First-principles data

Q: What does DFT-PBEsol give for BiSc₃N₄ (space group C2/m)?
A: The mean distance from the Bi site to its 6 nearest neighbours is 2.465 Å.